compound, space group, system, functional, result
Ca2Mg(PO4)2·2H2O, P-1, electrons in the conduction band, HSE06 + spin-orbit coupling, Seebeck coefficient at 900 K (doping 1e+18 per cm³) -542 μV/K; Seebeck coefficient at 900 K (doping 1e+19 per cm³) -345 μV/K; Seebeck coefficient at 900 K (doping 1e+20 per cm³) -162 μV/K
La2MgSnO6, P21/c, holes, HSE06 + spin-orbit coupling, Seebeck coefficient at 900 K (doping 1e+18 per cm³) 815 μV/K; Seebeck coefficient at 900 K (doping 1e+19 per cm³) 617 μV/K; Seebeck coefficient at 900 K (doping 1e+20 per cm³) 420 μV/K; Seebeck coefficient at 900 K (doping 1e+21 per cm³) 235 μV/K